Computed values

C6Hf3NbTi2 [No. 12], (001) biaxial strain, ε = +1% by RPBE => calculated bandgap 0.00 eV